Calculated properties

With DFT-PBEsol, we obtain for the Ni3Sn2Bi2 (110) surface (space group C2/m, No. 12) (3.9 Å film) a WF of 4.12 eV.